Calculated properties

compound & symmetry & system & functional & remark & isotropic hfcc a(³¹P) [MHz] & dipolar ³¹P hyperfine coupling T (A∥ = A_iso + 2T) [MHz] \\
\hline
zinc-blende indium(III) phosphide & - & Cd–Cd defect pair (Cd_In–Cd_In), charge -1, spin 1/2, about C2v symmetry, nucleus: P with 2 In at 2.52 Å and 2 Cd at 2.60 Å, with the most spin & HSE06 & probably depends on the cell's size; the isotropic part lacks core polarization & 44.8 & 116 \\
zinc-blende gallium(III) phosphide & - & substitutional Os impurity at the Ga site, charge 0, spin 1/2, about C3v symmetry, nucleus: P with 4 Ga at 2.36 Å, 6.0 Å from the atom with the most spin, mean of 3 alike & PBEsol on HSE06 geometries & the isotropic part lacks core polarization; in a test radical the isotropic part was over 25% off the all-electron value & 73.5 & 6.22 \\
wurtzite gallium(III) nitride & - & As–P defect pair (As_N–P_N), charge +1, spin 1/2, about C1 symmetry, nucleus: P with 4 Ga at 2.23 to 2.28 Å, part of the defect, 3.0 Å from the atom with the most spin & HSE06 & the isotropic part lacks core polarization & 174 & 106 \\
zircon (ZrSiO4) & - & P–vacancy defect pair (P_Si–V_Si), charge 0, spin 1/2, about Cs symmetry, nucleus: P with 4 O at 1.53 to 1.55 Å, part of the defect, 3.4 Å from the atom with the most spin & PBEsol on HSE06 geometries & the isotropic part lacks core polarization; in a test radical the isotropic part was over 25% off the all-electron value & -0.35 & 0.70 \\
4H-silicon carbide & - & Mg–P defect pair (Mg_Si–P_Si), 4H polytype, charge 0, spin 1/2, on the quasi-cubic site of Si and the quasi-cubic site of Si, about C1 symmetry, nucleus: P with 4 C at 1.74 to 1.84 Å, part of the defect, 3.79 Å from the atom with the most spin & DD-PBE0 on HSE06 geometries & the isotropic part lacks core polarization & -4.68 & 0.48 \\
hafnon (hafnium orthosilicate) & - & P–Ti defect pair (P_Si–Ti_Hf), charge -2, spin 1/2, about C1 symmetry, nucleus: P with 3 O at 1.56 to 1.59 Å and 1 Si at 2.30 Å, part of the defect, 2.95 Å from the atom with the most spin & r2SCAN on HSE06 geometries & the isotropic part lacks core polarization & 1.39 & 1.10 \\
zinc-blende Si0.5Ge0.5 & F-43m & P–P defect pair (P_Ge–P_Si), an ordered alloy, charge +1, spin 1/2, about C3v symmetry, nucleus: P with 3 Ge at 2.38 Å and 1 P at 2.68 Å, part of the defect and with the most spin & DD-PBE0 on HSE06 geometries & the isotropic part lacks core polarization & 1043 & 84.4 \\